Simulation summary

formula; symmetry; method; average volume per atom [Å3/atom]
Ta₂PdS₄Se₂; C2/m; r²SCAN+D3(BJ); 20